Computed values

formula & symmetry & method & remark & ΔE$_{mix}$ vs. P1 Ag$_{2}$AlAsS$_{4}$ and P1 Au$_{2}$AlAsS$_{4}$ [meV/atom] \\
\hline
AgAuAlAsS4 & P1 & LDA & doubtful: it includes the strain energy of another functional's geometry & -11.63 \\